First-principles data

Compound  Symmetry  System  Theory  CBM depth below vacuum [eV]
Cs2H2SiP4O14  P-1  (10-1) surface, ending in H (out of HP) over O, Cs, O, P (out of HP) and O, from the bulk band edges  HSE06  0.28